{"formula": "trigonal VSe2", "sg": "P-3m1", "xc": "PBE+D3(BJ)", "volume per atom [Å³ per atom]": 19}